Computed values

compound	space group	method	remark	energy difference ΔE with respect to the P63/mmc phase [meV per atom]
w-boron nitride	P63mc	vdW-DF-cx	-	-99.34
orthorhombic dicesium telluride	Fdd2	LDA	-	63.11
α-disodium disulfide	P-62m	r2SCAN	-	2.30
zinc-blende hafnium(III) nitride	-	LDA	doubtful: it includes the strain energy of another functional's geometry	372.3
tausonite (strontium titanium trioxide)	-	rigid-ion Morse (force field)	-	-74.17